DFT results

According to HSE06 hybrid DFT, NiAuAl4 (P3m1) (remark: doubtful) has an average DOS within approximately ±0.2 eV of the Fermi level of 0.209 states/eV per atom. At the SevenNet-0 (machine-learned potential) level, FeAlGe (I4mm) shows an E$_f$ of -0.19 eV/atom. At the HSE12 level, C$_{12}$H$_{10}$Cl$_2$HgN$_2$O$_4$ (P$\bar{1}$) (at 1.5 GPa) shows a calculated lowest direct band-gap energy E$_{dir}$ of 3.618 eV. At the DFT-LDA level, Hf1 Pt2 S1 Se5 (P3m1) (remark: doubtful: the gap is so narrow that the bands may be crossed or inverted) shows a calculated lowest direct band-gap energy E$_{dir}$ of 0.698 eV. According to DFT (PBEsol), the Pt-Au-Pd-Al compound PtAu$_3$Pd$_3$Al (C2/c) has an E$_f$ of -0.32 eV/atom. At the PET-OMat-S (machine-learned potential) level, Co5Al4Si (P4/mmm) shows a G$_{VRH}$ of 87.15 GPa, a modulus of elasticity (Hill average) of 225.4 GPa, a C11 of 254.6 GPa, a C12 of 146.9 GPa, a C13 of 150.6 GPa and a C33 of 229.6 GPa. According to HISS, C$_9$H$_6$AuClN$_3$PS$_3$ (P$\bar{1}$) (at 6 GPa) has a calculated lowest direct band-gap energy E$_{dir}$ of 3.940 eV and a reciprocal of the direction-averaged inverse hole effective mass of 1.244 m₀. According to r2SCAN meta-GGA, D022 NbPd$_3$ has an average DOS within approximately ±0.2 eV of the Fermi level of 0.455 states/eV per atom and a Fermi velocity averaged over the Fermi surface of 4.731 10⁵ m/s.